Within rMS-RPBEl, a neutral Sr vacancy in SrAgVO₄ [#11] (28-atom cell) is found to have a net spin magnetization integrated over the cell of 0.000 Bohr magnetons and a largest single-site spin moment (m_max) of 0.350 Bohr magnetons.

Within DFT-PBEsol, Sn substituting for Sc (site 1 of 2) in ScGaO3 [R3] (1 in 8) is found to have a net spin magnetization integrated over the cell of 0.926 Bohr magnetons and a largest single-site spin moment (m_max) of 0.162 Bohr magnetons.

Within DFT-r2SCAN, Te substituting for Cl in GdBi2O4Cl [P4/mmm] (1 in 4) is found to have a net spin magnetization integrated over the cell of 28.99 Bohr magnetons and a largest single-site spin moment (m_max) of 6.881 Bohr magnetons.

A Cr substitutional on Mn in a sheet of VMn₃Te₈ (1 in 9) was studied in optB88-vdW (remark: doubtful), where its net spin magnetization integrated over the cell equals 29.79 Bohr magnetons.

Within DFT-HSE06, a neutral lattice vacancy (site 1 of 2) in Ge [#136] (48-atom cell) (remark: doubtful: the k-mesh, or the interpolation on it, may be too coarse) is found to have a net spin magnetization integrated over the cell of 0.000 Bohr magnetons and a largest single-site spin moment (m_max) of 0.000 Bohr magnetons.

Within r2SCAN+D3(BJ)-ATM, a Sr substitutional on Lu in LuCuO₂ [#194] (1 in 8) is found to have a net spin magnetization integrated over the cell of 1 Bohr magnetons and a largest single-site spin moment (m_max) of 0.121 Bohr magnetons.

A Hg substitutional on Ag in KAgF₆ [#166] (1 in 4) was studied in DFT (LDA), where its net spin magnetization integrated over the cell equals 1 Bohr magnetons and its largest single-site spin moment (m_max) equals 0.243 Bohr magnetons.

Si substituting for P (site 2 of 2) in Na2CaP2O7 [P-1] (1 in 8) was studied in r2SCAN+D3(BJ)-ATM, where its net spin magnetization integrated over the cell equals 1 Bohr magnetons and its largest single-site spin moment (m_max) equals 0.442 Bohr magnetons.

Bi substituting for Ti (site 2 of 2) in HfTi2SiO8 [Cmm2] (1 in 4) was studied in optB88-vdW (remark: doubtful), where its net spin magnetization integrated over the cell equals 0.281 Bohr magnetons and its largest single-site spin moment (m_max) equals 0.050 Bohr magnetons.

Lu substituting for Sr (site 3 of 3) in SrSiO3 [P-1] (1 in 6) was studied in mBEEF, where its net spin magnetization integrated over the cell equals 1 Bohr magnetons and its largest single-site spin moment (m_max) equals 0.248 Bohr magnetons.

Li substituting for Ni in NiWO4 [P2/c] (1 in 4) was studied in optPBE-vdW (remark: not the ground state), where its net spin magnetization integrated over the cell equals 5 Bohr magnetons and its largest single-site spin moment (m_max) equals 1.336 Bohr magnetons.

Within r2SCAN+rVV10, a Fe substitutional on Cd in wurtzite CdTe [#186] (1 in 18) is found to have a net spin magnetization integrated over the cell of 4 Bohr magnetons and a largest single-site spin moment (m_max) of 3.445 Bohr magnetons.